compound  case  functional  work function [eV]
HfSTe  isolated sheet  GGA-PBE  4.7